Simulation summary

When an N dangling bond (backed by three Ga) near the interface of SiO2 on the polar faces of Al0.25Ga0.75N (0.9 Å into the Al0.25Ga0.75N from interface 2, the N face, (000-1), of Al0.25Ga0.75N against SiO2, total charge +1, reaction: N-H + H on an anion → bare N + H2) is calculated with HISS (remark: one path at one site in one model; a lower spin state wasn't relaxed; not checked against measurements), the energy of the transition structure minus the summed energies of a lone neutral dangling bond, a gas-phase H$_2$ molecule and a hole at the Al$_{0.25}$Ga$_{0.75}$N VB maximum is 0.17 eV.